First-principles data

We ran PBEsol on a (100)-oriented surface of TiMoN in Imma, No. 74 (6.2 Å thick film) and found that its mean nearest-neighbor separation is 2.004 Å, its vertical distance between the film's topmost and bottommost nuclei is 4.412 Å and its shortest interatomic distance d<sub>min</sub> is 1.931 Å.